non-crystalline Si3N4 with 4.3 surface NH2 and 4.3 surface NH per square nanometer, reaction [C2F3O2]* + Mo(CO)6 → [C2F3O2]Mo(CO)5* + CO at a full inhibitor layer of CF3COOH (bound by CF3COOH + NH2* → C2O2F3* + NH3; 3.4 per nm²), less one molecule per cell,, supercell area of 1.16 nm²
functional: HSE06-D3(BJ)//r2SCAN+rVV10
remark: not checked against measurements; its edge-sharing tetrahedra may be unusually reactive; one patch of a glass that a learned potential made; the slab has a lower form
ΔE‡ relative to the separated reactants: 0.88 eV
activation barrier relative to the adsorbed state: 1.54 eV
adsorbed-product state energy with respect to the isolated reactants: 0.38 eV
E(separated products) − E(separated reactants): 0.59 eV

bare Ru(0001) surface, reaction Hf(NMe2)4 → Hf(NMe2)3* + NMe2* (Hf(NMe2)4 = tetrakis(dimethylamido)hafnium) at a full inhibitor layer of iodoethane (bound by EtI → C2H4* + I* + ½ H2; 2.5 per nm²), supercell area of 1.57 nm²
functional: r2SCAN+rVV10
remark: not checked against measurements; from a constrained structure, not a true saddle; the inhibitors move aside, over an unknown barrier
ΔE‡ relative to the separated reactants: 0.98 eV
activation barrier relative to the adsorbed state: 1.99 eV
shift of the transition-state energy by the inhibitor, inhibited less uninhibited surface, each at its best site: 4.18 eV

clean (100)-oriented TiN surface, reaction MoCl5 → MoCl4* + Cl* at a full inhibitor layer of thiophene (bound by thiophene → C4H3S* + ½ H2; 3.9 per nm²), less one molecule per cell,, supercell area of 1.78 nm²
functional: r2SCAN+rVV10
remark: not checked against measurements; its electronic state is in doubt
ΔE‡ relative to the separated reactants: -3.72 eV
shift of the transition-state energy by the inhibitor, inhibited less uninhibited surface, each at its best site: 1.91 eV
adsorbed-product state energy with respect to the isolated reactants: -4.42 eV

amorphous Al2O3 with 7.2 OH per nm², reaction [C6H6N]* + AlMe2(OiPr) → Me* + [C6H6N]AlMe(OiPr) (AlMe2(OiPr) = isopropoxodimethylaluminium) at a full inhibitor layer of aniline (bound by aniline + OH* → C6H6N* + H2O; 4.5 per nm²), 1.11 nm² cell
functional: optB88-vdW//r2SCAN+rVV10
remark: not checked against measurements; a higher saddle may lie on the way; an unconfirmed saddle; one patch of a glass that a learned potential made; the slab has a lower form
ΔE‡ relative to the separated reactants: 2.27 eV
activation barrier relative to the adsorbed state: 2.97 eV

a-HfO2 slab with 6.7 surface OH per nm², reaction [C2H3O2]* + Ru(tmm)(CO)3 → [C2H3O2]Ru(tmm)(CO)2* + CO (Ru(tmm)(CO)3 = tricarbonyl(trimethylenemethane)ruthenium) at a full inhibitor layer of acetic acid (bound by AcOH + OH* → C2H3O2* + H2O; 6.7 per nm²), supercell area of 1.19 nm²
functional: rev-vdW-DF2//r2SCAN+rVV10
remark: not checked against measurements; an unconfirmed saddle; one patch of a glass that a learned potential made
ΔE‡ relative to the separated reactants: 1.34 eV
activation barrier relative to the adsorbed state: 1.90 eV

amorphous SiO2, reaction Si-O + NH3 → Si-NH2 + H-O of one molecule with one Si-O bond, mean over 3 typical bonds
functional: r2SCAN on r2SCAN+rVV10 geometries
remark: barely checked against measurements; a learned potential made the glass; probably about 0.2 eV too low, to judge by coupled cluster on molecules
reaction barrier measured from the free molecule and the empty glass: 1.97 eV

bare W(110) surface, reaction Mo(NtBu)2(NMe2)2 → Mo(NtBu)2(NMe2)* + NMe2* (Mo(NtBu)2(NMe2)2 = bis(tert-butylimido)bis(dimethylamido)molybdenum) at a full inhibitor layer of ethanol (bound by EtOH → C2H5O* + ½ H2; 6.7 per nm²), less one molecule per cell,, supercell area of 1.48 nm²
functional: r2SCAN+rVV10
remark: not checked against measurements; its electronic state is in doubt; the reference layer relaxed to a lower form
ΔE‡ relative to the separated reactants: 2.05 eV
activation barrier relative to the adsorbed state: 2.91 eV
shift of the transition-state energy by the inhibitor, inhibited less uninhibited surface, each at its best site: 7.49 eV

bare Cu(111) surface, reaction Hf(NMe2)4 → Hf(NMe2)3* + NMe2* (Hf(NMe2)4 = tetrakis(dimethylamido)hafnium) at a full inhibitor layer of butylamine (bound by BuNH2 → C4H10N* + ½ H2; 6.1 per nm²), supercell area of 1.48 nm²
functional: r2SCAN+rVV10
remark: not checked against measurements; a surface atom is drawn up, over an unknown barrier; from a constrained structure, not a true saddle; its electronic state is in doubt
ΔE‡ relative to the separated reactants: 3.51 eV
activation barrier relative to the adsorbed state: 3.98 eV

bare Mo(110) surface, reaction MoCl5 → MoCl4* + Cl* at a full inhibitor layer of isopropanol (bound by iPrOH → C3H7O* + ½ H2; 3.9 per nm²), supercell area of 1.54 nm²
functional: rev-vdW-DF2//r2SCAN+rVV10
remark: not checked against measurements; other bonds change too; the inhibitors move aside, over an unknown barrier
ΔE‡ relative to the separated reactants: -4.44 eV
adsorbed-product state energy with respect to the isolated reactants: -4.58 eV